NH2/NH-terminated amorphous Si3N4 (4.3 NH2/nm², 4.3 NH/nm²), reaction [C11H19O2]* + Ru(tmm)(CO)3 → [C11H19O2]Ru(tmm)(CO)2* + CO (Ru(tmm)(CO)3 = tricarbonyl(trimethylenemethane)ruthenium) at a full inhibitor layer of 2,2,6,6-tetramethyl-3,5-heptanedione (enol) (bound by Hthd + NH2* → C11H19O2* + NH3; 1.7 per nm²), cell footprint 1.16 nm², gas pressure set to 10 Pa / transition-state theory on rev-vdW-DF2//r2SCAN+rVV10 (remark: not checked against measurements; an unconfirmed saddle; its edge-sharing tetrahedra may be unusually reactive; one patch of a glass that a learned potential made; the slab has a lower form; with estimated vibrations) / activation energy of the reaction from the adsorbed state, from the local Arrhenius slope at 250 °C: 2.56 eV / log10(k/s⁻¹) from the adsorbed state at 250 °C: -11.2 / log10 of the backward rate constant (s⁻¹) at 250 °C: 8.4 / log10 of the reaction probability per impingement at T = 250 °C: -25.5
substrate-free film with 9 layers of cations cut parallel to (010) from a theta-phase Al2O3 crystal (C2/m), indices in the a, b, c = 11.8, 2.9, 5.6 Å setting, adsorbate-free / LDA on r2SCAN+rVV10 geometries (remark: not checked against measurements) / specific surface energy (mean of both faces): 2.14 J m⁻² / energy relative to the bulk α (corundum, R-3c) phase: 603.8 meV per cation / energy of the crystal that it was cut from relative to the bulk α (corundum, R-3c) phase: 127.8 meV per cation / magnitude of the vacuum potential step across the slab: 0.00 eV
the aqueous equilibrium [Ni(C3H2O4)(H2O)4] ⇌ [Ni(C3H2O4)(OH)(H2O)3]⁻ + H⁺, ligand, in any protonation state: malonate / ωB97M-V/SMD//B3LYP-D4 with 12 explicit outer waters (remark: this method missed its lab check; the method's mean absolute error on like measurements is 1.6 log units) / acid dissociation constant (pKa) at 25 °C: 9.3 / ΔG° of reaction at 25 °C: 53.1 kJ mol⁻¹
non-crystalline In–Ga–Zn oxide with [In]:[Ga]:[Zn] = 3:1:2, O atom (bonded to 2 In and 1 Ga; 2.61 Å from the defect) at an O vacancy holding one H (charge +1; as H on metal; the missing O was bonded to 4 In; nearest metals In at 2.1 Å, In at 2.3 Å, In at 2.3 Å, In at 2.5 Å and Ga at 3.5 Å) / r2SCAN (remark: such values missed their lab check; a learned potential made the glass) / ¹⁷O NMR quadrupolar coupling parameter C_Q: 5.42 MHz / EFG asymmetry parameter η: 0.52
monoclinic (P21/c) HfO2 with Al on 6.25% and Sc on 6.25% of cation sites and compensating vacancies on 3.12% of O sites, zero pressure, one Hf28Al2Sc2O62 SQS / r2SCAN+rVV10 / average Born effective charge of Al: 3.23 e / average Born effective charge of Hf: 5.06 e / average Born effective charge of Sc: 3.92 e / average Born effective charge of O: -2.52 e
fcc Pt, O hopping between interstitial positions, path: the lowest for long-range travel / PBEsol / migration energy barrier: 1.60 eV
aqueous reaction Si(NH2)2(OH)-N(SiH3)2 + OH⁻ (Si–N scission, SiN_x cluster model), microsolvated by 3 extra waters, 1 mol/L etchant, associative route / ωB97M-V/C-PCM//B3LYP-D4 (remark: this method missed its lab check; the change with temperature is unreliable; ωB97M-V's Si-N barriers are far below those from measured etch rates) / base-10 logarithm of the per-bond Eyring rate in s⁻¹ at 80 °C and an etchant concentration of 1 mol L⁻¹: 2.8
AgAuZn2 in Fm-3m / HSE06 (remark: not checked against measurements) / Sharvin conductance per unit area through the (001) plane: 0.887 ×10¹⁵ S/m² / Sharvin conductance per unit area through the (110) plane: 0.867 ×10¹⁵ S/m² / Sharvin conductance per unit area through the (111) plane: 0.901 ×10¹⁵ S/m² / mean ballistic G/A, averaged over all planes: 0.883 ×10¹⁵ S/m²
parallel-stacked bilayer H-MoTe2 sliding from AbA BcB to AbA CaC, under -2% biaxial strain, stacking listed bottom to top, anions in uppercase / LDA (remark: not checked against measurements; the LDA lacks long-range dispersion) / interlayer BE: 13.24 meV/Å²
gaseous RhOF, name: fluorooxorhodium / B2GP-PLYP-D3(BJ)//ωB97X-D3(BJ) (remark: not checked against measurements; spin-contaminated) / vertical ionization potential: 11.26 eV / first adiabatic ionization energy: 10.36 eV
H + RuCl2(CO)3 → HCl + RuCl(CO)3 (abstraction, gas phase) / transition-state theory with Eckart tunneling on PBE0-D3(BJ)//ωB97X-D3(BJ) (remark: not checked against measurements; in ωB97M-V at 300 °C it's limited by collisions, so only an upper bound; overstated, as the saddle lies below the reactants) / log₁₀ of the second-order rate constant (cm³ molecule⁻¹ s⁻¹) in the infinite-pressure limit at 100 °C: -8.7 / log₁₀ of the second-order rate constant (cm³ molecule⁻¹ s⁻¹) in the infinite-pressure limit at 200 °C: -8.6 / log₁₀ of the second-order rate constant (cm³ molecule⁻¹ s⁻¹) in the infinite-pressure limit at 300 °C: -8.6 / log₁₀ of the second-order rate constant (cm³ molecule⁻¹ s⁻¹) in the infinite-pressure limit at 400 °C: -8.5
clean NiSi(010) (Pnma setting, b the shortest axis), I atom (bonded to Si of the surface) of reacted SiH2I2 (split into SiH2 (on Ni and Si), I (on Ni) and I (on Si)), coverage = 0.89/nm2 / r2SCAN on r2SCAN+rVV10 geometries (remark: the thin slab distorts; the surface is metastable, as it has a lower form; other products may be lower) / Bader charge on I in the ground state: -0.49 e / Bader charge on I in the core-hole state, including the charge of the hole: 0.01 e / change in adsorbate Bader electron population from the ground state to the core-hole state (overestimates electron transfer): 0.64
CCHCHCHCCHCH2CO* → CH2CHCCHCHCHC* + CO* on Rh(111) / harmonic transition-state theory on optB88-vdW//rev-vdW-DF2 (remark: the same calculation in rev-vdW-DF2 missed its lab check on barriers) / log10 k_fwd (s⁻¹) at 200 °C: 4.7 / log10 k_fwd (s⁻¹) at 300 °C: 6.2 / log10 k_fwd (s⁻¹) at 400 °C: 7.3 / log10 of the reverse reaction rate per site in s⁻¹ at unit coverages and 300 °C: -2.6
aqueous cleavage of the Si-Si bond of Si(SiH3)(NH2)(OH)-SiH3 (a cluster model of silicon with nitrogen) by OH⁻, microsolvated by 3 extra waters, 1 mol/L etchant, associative route / PBE0-D3(BJ)/SMD//B3LYP-D4 (remark: this method missed its lab check) / reactant-complex free energy at 25 °C, referenced to the free reactants: -10.2 kJ mol⁻¹ / G(TS1) − G(separated reactants) for Si–O formation at 25 °C: 42.6 kJ mol⁻¹ / Gibbs free energy of the first intermediate (adduct) relative to the separated reactants at 25 °C: 14.6 kJ mol⁻¹ / Gibbs energy change from the separated reactants to transition state 2 (Si–Si bond scission) at 25 °C: 19.2 kJ mol⁻¹ / ΔG(separated reactants → Int2) at 25 °C, with the bond cleaved and a new substituent on the central atom: -9.2 kJ mol⁻¹ / free energy of the H-transfer transition state TS3 relative to the isolated reactants at 25 °C: -5.3 kJ mol⁻¹
the aqueous cleavage of the Si-H bond of Si(GeH3)3-H (a cluster model of SiGe) by OH⁻, 3 further explicit waters, etchant at 1 mol/L, associative path / LC-ωPBE-D3(BJ)/SMD//B3LYP-D4 (remark: this method missed its lab check; the change with temperature is unreliable) / base-10 logarithm of the per-bond Eyring rate in s⁻¹ at 80 °C and an etchant concentration of 1 mol L⁻¹: -1.6
gaseous RhO(OH)2, name: dihydroxooxorhodium / B2GP-PLYP-D3(BJ)//ωB97X-D3(BJ) (remark: not checked against measurements) / vertical ionization potential: 10.42 eV / electron affinity (vertical): 1.72 eV
non-crystalline SiCN hydrogenated to 39 at.% H (cell formula Si36N22C28H54), reaction Si-H + CH3OH → Si-OCH3 + H2 of one molecule with one Si-H bond, at one 1.49 Å Si–H bond selected for a low transition-state energy, attacked Si coordinated by 1 H, 2 N and 1 C, leaving H by 1 Si / r2SCAN on r2SCAN+rVV10 geometries (remark: barely checked against measurements; the glass is a bond-switching model; other bonds change too; probably about 0.2 eV too low, to judge by coupled cluster on molecules) / barrier height ΔE‡ relative to the infinitely separated molecule and glass: 1.41 eV / ETS − E(lowest state of the molecule beside the bond): 1.69 eV
Y in place of Zr paired with a vacancy of O at the 180° domain wall on (100) in polar orthorhombic (Pca21) ZrO2, with the tetragonal pattern reversed and the polar layers in register, charge +1, defect at (0, 0, 0) and (0.25, -0.25, -0.25) of the non-polar parent's cell, 3-fold O site, one defect per 51 Å² of wall, wall moving with oxygen crossing the cation plane / r2SCAN on r2SCAN+rVV10 geometries (remark: not checked against measurements) / energy barrier for moving the defect-free domain wall over the same wall area: 0.071 eV
alpha-quartz SiO2, Pt_i defect, N↑ − N↓ equivalent to 1 μB at q = -1 and 0 μB at q = -2, higher-lying local minimum at q = -2 / r2SCAN + one-dimensional multiphonon theory with HSE06 coupling (remark: one charge is never the lowest (negative U); the repulsion is overstated; such values missed their lab check badly, and real capture can be far faster) / electron trapping cross-section at room temperature, direct multiphonon mechanism, trap charge -1 before capture: 1e-18 cm²
aqueous reaction between the HF2⁻ anion and Si(OH)3-Cl that breaks the Si–Cl bond, microsolvated by 3 extra waters, 1 mol/L etchant, associative route / ωB97M-V/SMD//B3LYP-D4 (remark: this method missed its lab check; the change with temperature is unreliable) / largest free energy barrier at 80 °C measured from the reactants or any preceding minimum: 35.9 kJ mol⁻¹ / base-10 logarithm of the per-bond Eyring rate in s⁻¹ at 80 °C and an etchant concentration of 1 mol L⁻¹: 7.6
activated complex through which WOCl4 and SiH2I2 exchange ligands in the gas phase to form WOCl3I and SiH2ClI, on the singlet potential energy surface / ωB97X-D3(BJ) / r(Si–Cl) for the bond being formed: 2.29 angstrom / Mayer bond order between the bond-forming Si and Cl atoms: 0.73
a-InGaZnO4 (low density, 5.53 g/cc), O atom (bonded to 2 Ga and 1 Zn; 3.33 Å from the defect) at interstitial H (charge -1; as a hydroxyl; nearest metals Zn at 2.6 Å, In at 2.8 Å, Ga at 2.9 Å, Ga at 2.9 Å and In at 3.1 Å) / r2SCAN (remark: such values missed their lab check; a learned potential made the glass; it may ionize in a larger cell; metals trap two of the electrons, and in HSE06 such forms are almost never as stable as charge +1) / ¹⁷O NMR quadrupolar coupling parameter C_Q: 4.82 MHz / EFG asymmetry parameter η: 0.38
the Si adatom on Si-terminated C54 TiSi2(111), ideal cut, with a the shortest axis and c the longest / RPBE + transition-state theory with r2SCAN vibrations (remark: the same calculation in r2SCAN missed its lab check on pure metals' adatoms; another, rearranged cut of this plane is lower; the path runs obliquely to this direction) / log10 of the surface-defect hopping diffusivity in cm²/s at 300 °C, parallel to [-110]: -7.7 / log10 surface mass diffusivity δD [cm³/s], stoichiometric crystal, [-110] direction, 100 °C: -22.5 / log10 surface mass diffusivity δD [cm³/s], stoichiometric crystal, [-110] direction, 300 °C: -18.0 / log10 surface mass diffusivity δD [cm³/s], stoichiometric crystal, [-110] direction, 400 °C: -16.8
GaSb in F-43m, slip by 1/6[11-2] on (111), in the glide set / PBEsol on r2SCAN geometries (remark: not checked against measurements) / unstable stacking-fault energy, relaxed only along the normal: 1056 mJ/m² / GSFE at full slip (normal relaxation only): 48.8 mJ/m²
AlN in P63mc, I2 stacking fault on (0001), 2% biaxial tensile strain in the plane / PBEsol on r2SCAN geometries (remark: not checked against measurements) / fault energy per unit area: 265 mJ/m²
reaction CoI(CO)(g) + e⁻ → Co(CO)(g) + I⁻(g) / PBE0-D3(BJ)//ωB97X-D3(BJ) (remark: not checked against measurements) / thermochemical threshold Eth(0 K): 0.63 eV
one Mo atom on free-standing pristine monolayer 1T-PtSe2 / RPBE on r2SCAN+rVV10 geometries (remark: not checked against measurements) / penetration barrier through the sheet from the most stable site: 2.47 eV
WF2 adsorbed on Si-terminated tetragonal WSi2(112) / optB88-vdW//rev-vdW-DF2 (remark: the same calculation in rev-vdW-DF2 missed its lab check; some starts fell apart, so it may be short-lived) / formation energy relative to W(s), HF(g) and H2(g): -1.42 eV
reaction [Ru(H2O)6]²⁺ + C3H2O4²⁻ ⇌ [Ru(C3H2O4)(H2O)4] + 2 H2O in aqueous solution, ligand, in any protonation state: malonate / ωB97M-V/SMD//B3LYP-D4 with 12 explicit outer waters (remark: this method missed its lab check; the method's mean absolute error on like measurements is 1.8 log units; a structure keeps a stray imaginary mode) / binding constant expressed as log10 K at 25 °C: 8.3 / ΔG° of reaction at 25 °C: -47.4 kJ mol⁻¹
the aqueous cleavage of the B-F bond of [B(OH)F2-F]⁻ by acid hydrolysis with H3O⁺, 3 further explicit waters, etchant at 1 mol/L, dissociative path / DLPNO-CCSD(T)/CBS//B3LYP-D4 plus ωB97M-V/SMD solvation (remark: this method missed its lab check) / reactant-complex free energy at 25 °C, referenced to the free reactants: 8.6 kJ mol⁻¹ / Gibbs energy of the first transition state relative to the separated reactants (B-F breaks and H transfer, 25 °C): 72.6 kJ/mol / ΔG(intermediate) vs. separated reactants (bond broken, site left vacant, 25 °C): 67.1 kJ mol⁻¹ / G(product complex) − G(separated reactants) at 25 °C: 32.3 kJ mol⁻¹
amorphous In-Zn oxide (In:Zn = 1:3), Zn atom (bonded to 5 O; to 4 O without the defect; 3.98 Å from the defect) at an O vacancy (charge +2; the missing O was bonded to 1 In and 3 Zn; nearest metals In at 2.1 Å, Zn at 2.3 Å, Zn at 2.7 Å, Zn at 3.1 Å and Zn at 3.2 Å) / HSE06 on r2SCAN geometries (remark: such values missed their lab check; a learned potential made the glass) / nuclear quadrupole coupling constant C_Q of ⁶⁷Zn: -25.6 MHz
Ti(CH3CH(CH3)O)3(NH2) adsorbed on N/Ti-terminated TiN(100) / rev-vdW-DF2 (remark: this method missed its lab check) / formation energy w.r.t. Ti(s) + CH4(g) + H2O(g) + NH3(g) + H2(g): -1.16 eV